Crystal; Symmetry; System; Theory; Remark; Result
SnCu3; I4/mmm, No. 139; nickel substituting for copper (Ni_{Cu}) (site 2 of 2), substituted fraction x = 1/24; r2SCAN; -; DOS near EF (about ±0.4 eV) 0.249 states/eV per atom
CrZrVHfN4; Pmm2, No. 25; -; PBEsol; -; "DOS near EF (about ±0.4 eV) 0.474 states/eV per atom; electron spin polarization in an energy window around EF 20.93 %; modulus of rigidity (Hill average) 155.0 GPa; Young's modulus E in the Hill approximation 388.1 GPa; maximum zone-centre phonon frequency ω_max of the modelled cell 594.3 cm-1; highest spin moment of any atom 2.163 μB"
Hf3Cu6Ga5; C2/m; neutral Ga vacancy (5-fold site), 28-atom cell; r2SCAN; -; DOS near EF (about ±0.4 eV) 0.418 states/eV per atom
Heusler Fe2MnSi; -; calcium substituting for manganese (Ca_{Mn}), substituted fraction x = 1/8; PBEsol; -; "DOS near EF (about ±0.4 eV) 0.719 states/eV per atom; electron spin polarization in an energy window around EF 71.54 %; net spin magnetic moment per cell 19 μB; highest spin moment of any atom 2.560 μB"
In5RhYb; P4/mmm, No. 123; calcium substituting for ytterbium (Ca_{Yb}), substituted fraction x = 1/4; PBEsol; doubtful; DOS near EF (about ±0.4 eV) 1.103 states/eV per atom
Nb8N; P42/mnm, No. 136; -; r²SCAN+SOC; -; DOS near EF (about ±0.4 eV) 0.859 states/eV per atom
CoPdNiSi6; P3m1; neutral Pd-on-Ni antisite, 36-atom cell; r2SCAN; -; DOS near EF (about ±0.4 eV) 0.168 states/eV per atom
Al5Ba5P; P-6m2, No. 187; strontium substituting for barium (Sr_{Ba}) (9-fold site), substituted fraction x = 1/15; r²SCAN+SOC; -; DOS near EF (about ±0.4 eV) 0.356 states/eV per atom
Pt3Ag; P-6m2; Au substituting for Ag, 1 in 9; HSE06; -; DOS near EF (about ±0.4 eV) 0.696 states/eV per atom
In3RhMg3; P63/mmc, No. 194; zinc substituting for indium (Zn_{In}), substituted fraction x = 1/12; PBEsol; -; DOS near EF (about ±0.4 eV) 0.369 states/eV per atom
ZrLa3Sb5; P63/mcm, No. 193; neutral lanthanum vacancy (V_{La}), simulation box of 36 atoms; LDA; -; DOS near EF (about ±0.4 eV) 0.456 states/eV per atom
B20 PtAl; P213; Cr substituting for Pt, 1 in 32; HSE06; -; "DOS near EF (about ±0.4 eV) 0.132 states/eV per atom; electron spin polarization in an energy window around EF 1.03 %; net spin magnetic moment per cell 4.773 μB; highest spin moment of any atom 3.851 μB"